Simulation summary

IrCo5Sc2B4 (space group Cmmm, no. 65) was studied in RPA@r2SCAN (remark: doubtful: the cell and its end members may not have kept one structure), where its mixing enthalpy with respect to P6/mmm ScIr3B2 and P6/mmm ScCo3B2 equals -2.256 meV/atom.
Within PBEsol, Sc2Co3Ir3B4 (space group Cmmm) (remark: doubtful: the cell and its end members may not have kept one structure) is found to have a mixing enthalpy with respect to P6/mmm ScIr3B2 and P6/mmm ScCo3B2 of 6.709 meV/atom.